First-principles data

hydroxylated α-cristobalite SiO₂(101) (single silanols, 4.9 OH/nm²), band of the torsion of OH bonded to Hf (one mode per cell) at the reacting site after the step Hf-O-H* + TiCl4 → Hf-O-TiCl3* + HCl (earlier: HfCl4 binds at O-H and loses Cl as HCl, then H2O replaces the grafted group's Cl with OH, releasing HCl (three times)), 1.6 nm² cell by r2SCAN+rVV10 (remark: not checked against measurements; the product may have lower forms; less sure, as it couples to atoms that were held) => infrared band strength per cell for out-of-plane polarisation 14 km/mol